DFT results

Formula; Space group; Case; measured; Functional; Electron affinity [eV]
Fr3OI; #194; (10-10) face, 21.1-Å-thick slab; -; r2SCAN; 1.50
rock-salt ZnO; Fm-3m; (110) surface, 6.0 Å film; ZnO (P63mc): electron affinity 4.35 eV (approximate); HSE03; 4.70
WTiO4; #18; (100) face, 4.6-Å-thick slab; -; LDA; 5.62
Li2BrI; #8; (010) face, 4.3-Å-thick slab; -; r2SCAN; 1.69
UB2O6; C2/c; sheet, 1 layer; -; PBEsol+U+D4; 4.14
TiSn2S6; #148; atomically thin sheet, layer count 1; -; LDA; 6.49
ZrS2I2; -; atomically thin sheet; -; HISS; 4.31
Ga2AlN2P; #44; (100) face, 5.1-Å-thick slab; -; r2SCAN+SOC; 3.92